Compound & Symmetry & Method & Remark & Mixing energy relative to CdO and MgO in the F$\bar{4}$3m structure [meV per atom] \\
\hline
ordered Mg$_{0.5}$Cd$_{0.5}$O & P$\bar{4}$m2, no. 115 & GGA-PBE & doubtful: it includes the strain energy of another functional's geometry & 5.919 \\